SrCd11 (I41/amd): calculated and measured properties

Density: calculated: DFT (r2SCAN) 7.94 g/cm³ | experiment: 7.91 g/cm³ (BaCd11 type, X-ray density, X-ray powder diffraction)